r2SCAN-D4//ωB97X-D3(BJ) gives the electron-induced dipolar dissociation of gaseous HfCl3(OCH2CF3) into HfCl3⁺ and OCH2CF3⁻ (remark: not checked against measurements) a thermochemical threshold energy at 0 K of 10.62 eV.
r2SCAN-D4//ωB97X-D3(BJ) gives the gas-phase dissociative electron attachment e⁻ + Ge(OEt)4 → Ge(OEt)3⁻ + OEt (remark: not checked against measurements; a structure keeps a stray imaginary mode) a thermochemical threshold energy at 0 K of 1.09 eV.
CCSD(T)//ωB97X-D3(BJ) gives the gas-phase DEA reaction C2H5I + e⁻ → CH3CHI⁻ + H (parent molecule: iodoethane) (remark: not checked against measurements) a thermochemical threshold energy at 0 K of 3.24 eV.
r2SCAN-D4//ωB97X-D3(BJ) predicts that the electron-induced ion-pair dissociation of gaseous ZrCl4(AsH3) into AsH3⁺ and ZrCl4⁻ (remark: not checked against measurements) has a thermochemical threshold energy at 0 K of 8.46 eV.
ωB97M-V//ωB97X-D3(BJ) predicts that electron-impact ion-pair formation from gas-phase AsOBr3 giving AsBr3⁺ and O⁻ (remark: not checked against measurements) has a thermochemical threshold energy at 0 K of 11.20 eV.
r2SCAN-D4//ωB97X-D3(BJ) predicts that electron-impact ion-pair formation from gas-phase CoF2 giving CoF⁺ and F⁻ (remark: not checked against measurements) has a thermochemical threshold energy at 0 K of 10.83 eV.
PBE0-D3(BJ)//ωB97X-D3(BJ) predicts that the gas-phase ion-pair formation e⁻ + MoO2Cl2(py) → MoOCl2(py)⁺ + O⁻ + e⁻ (py: pyridine) (remark: not checked against measurements) has a thermochemical threshold energy at 0 K of 10.92 eV.
r2SCAN-D4//ωB97X-D3(BJ) gives the gas-phase ion-pair formation e⁻ + MgH(OEt) → Mg(OEt)⁺ + H⁻ + e⁻ (remark: not checked against measurements) a thermochemical threshold energy at 0 K of 9.49 eV.
B2GP-PLYP-D3(BJ)//ωB97X-D3(BJ) gives dissociative ionization of gaseous FeH(CO) to FeH⁺ + CO + 2e⁻ by electron impact (remark: not checked against measurements; spin-contaminated) a thermochemical threshold energy at 0 K of 9.14 eV.
r2SCAN-D4//ωB97X-D3(BJ) gives gas-phase negative ion formation via e⁻ + RhOCl2 → RhOCl + Cl⁻ (remark: not checked against measurements) a thermochemical threshold energy at 0 K of -0.36 eV.
r2SCAN-D4//ωB97X-D3(BJ) gives the gas-phase dissociative ionization e⁻ + BMe(OH)2 → B(OH)2⁺ + CH3 + 2 e⁻ (remark: not checked against measurements) a thermochemical threshold energy at 0 K of 11.06 eV.
ωB97M-V//ωB97X-D3(BJ) gives the gas-phase dissociative ionization e⁻ + SiCpCl → SiCl⁺ + Cp + 2 e⁻ (remark: not checked against measurements) a thermochemical threshold energy at 0 K of 10.35 eV.
B2GP-PLYP-D3(BJ)//ωB97X-D3(BJ) predicts that the gas-phase dissociative ionization e⁻ + Nb(vinyl)Cl4 → NbCl4 + C2H3⁺ + 2 e⁻ (remark: not checked against measurements) has a thermochemical threshold energy at 0 K of 10.74 eV.
B2GP-PLYP-D3(BJ)//ωB97X-D3(BJ) gives the gas-phase reaction e + Mo(CO)(NO) → NO⁺ + Mo(CO) + 2e (remark: not checked against measurements; a ground state's spin is unsure; spin-contaminated) a thermochemical threshold energy at 0 K of 12.18 eV.
ωB97M-V//ωB97X-D3(BJ) gives dissociative electron capture by gaseous Mo(OAc)3 to form the Mo(OAc)2⁻ anion and neutral OAc (remark: not checked against measurements; a ground state's spin is unsure) a thermochemical threshold energy at 0 K of 4.05 eV.
B2GP-PLYP-D3(BJ)//ωB97X-D3(BJ) predicts that electron-impact ion-pair formation from gas-phase SiH3(NH2) giving SiH2(NH2)⁺ and H⁻ (remark: not checked against measurements) has a thermochemical threshold energy at 0 K of 9.88 eV.
ωB97M-V//ωB97X-D3(BJ) predicts that the gas-phase ion-pair formation e⁻ + TaCl5(py) → TaCl4(py)⁺ + Cl⁻ + e⁻ (py: pyridine) (remark: not checked against measurements) has a thermochemical threshold energy at 0 K of 6.59 eV.
ωB97M-V//ωB97X-D3(BJ) predicts that the gas-phase dissociative electron attachment e⁻ + GaMe2(iBu) → GaMe2⁻ + iBu (remark: not checked against measurements) has a thermochemical threshold energy at 0 K of 2.13 eV.
B2GP-PLYP-D3(BJ)//ωB97X-D3(BJ) gives the gas-phase dissociative ionization e⁻ + TiEt → Ti + C2H5⁺ + 2 e⁻ (remark: not checked against measurements; a ground state's spin is unsure) a thermochemical threshold energy at 0 K of 9.83 eV.
ωB97M-V//ωB97X-D3(BJ) predicts that the gas-phase dissociative ionization e⁻ + nPrSH → C2H5⁺ + CH2SH + 2 e⁻ (parent molecule: 1-propanethiol) (remark: not checked against measurements) has a thermochemical threshold energy at 0 K of 11.48 eV.
B2GP-PLYP-D3(BJ)//ωB97X-D3(BJ) predicts that the gas-phase dissociative electron attachment e⁻ + C6F14 → CF3CF2CFCF2CF2CF3 + F⁻ (parent molecule: perfluorohexane) (remark: not checked against measurements) has a thermochemical threshold energy at 0 K of 1.36 eV.
r2SCAN-D4//ωB97X-D3(BJ) predicts that the gas-phase dissociative ionization e⁻ + Mo(NCMe) → Mo⁺ + MeCN + 2 e⁻ (NCMe: acetonitrile) (remark: not checked against measurements) has a thermochemical threshold energy at 0 K of 8.26 eV.
ωB97M-V//ωB97X-D3(BJ) gives the gas-phase ion-pair formation e⁻ + SiF3(hfac) → SiF3⁺ + hfac⁻ + e⁻ (hfac: hexafluoroacetylacetonato) (remark: not checked against measurements) a thermochemical threshold energy at 0 K of 9.71 eV.
r2SCAN-D4//ωB97X-D3(BJ) gives the gas-phase dissociative ionization e⁻ + Ti(NCO)(OMe)3 → Ti(NCO)(OMe)2 + OCH3⁺ (rearranged) + 2 e⁻ (remark: not checked against measurements) a thermochemical threshold energy at 0 K of 11.56 eV.
ωB97M-V//ωB97X-D3(BJ) gives the gas-phase dissociative ionization e⁻ + TeMe(SMe) → Te(SMe) + CH3⁺ + 2 e⁻ (remark: not checked against measurements) a thermochemical threshold energy at 0 K of 11.88 eV.
B2GP-PLYP-D3(BJ)//ωB97X-D3(BJ) predicts that the gas-phase dissociative electron attachment e⁻ + BH(NMe2)2 → B(NMe2)2 + H⁻ (remark: not checked against measurements) has a thermochemical threshold energy at 0 K of 3.92 eV.
ωB97M-V//ωB97X-D3(BJ) gives dissociative electron capture by gaseous Rh(CO)(PF3) to form the Rh(PF3)⁻ anion and neutral CO (remark: not checked against measurements) a thermochemical threshold energy at 0 K of 0.10 eV.
PBE0-D3(BJ)//ωB97X-D3(BJ) predicts that the ionizing collision of an electron with a free TiCl2I molecule producing TiClI + Cl⁺ + 2e (remark: not checked against measurements) has a thermochemical threshold energy at 0 K of 17.38 eV.
ωB97M-V//ωB97X-D3(BJ) predicts that the gas-phase dissociative ionization e⁻ + SiCl2(NMe2) → SiCl2 + NMe2⁺ + 2 e⁻ (remark: not checked against measurements; a ground state's spin is unsure; the ion is taken intact, though it has a lower isomer) has a thermochemical threshold energy at 0 K of 10.93 eV.
r2SCAN-D4//ωB97X-D3(BJ) gives gas-phase negative ion formation via e⁻ + SiH(OH)2 → Si(OH)2 + H⁻ (remark: not checked against measurements) a thermochemical threshold energy at 0 K of 1.27 eV.
r2SCAN-D4//ωB97X-D3(BJ) predicts that the gas-phase dissociative ionization e⁻ + iPr-amd → CH3CNCH(CH3)2⁺ + NiPr + 2 e⁻ (parent molecule: the neutral radical of the N,N'-diisopropylacetamidinato ligand) (remark: not checked against measurements) has a thermochemical threshold energy at 0 K of 8.91 eV.
B2GP-PLYP-D3(BJ)//ωB97X-D3(BJ) gives the gas-phase ion-pair formation e⁻ + SiCl3(OMe) → SiCl2(OMe)⁺ + Cl⁻ + e⁻ (remark: not checked against measurements) a thermochemical threshold energy at 0 K of 8.44 eV.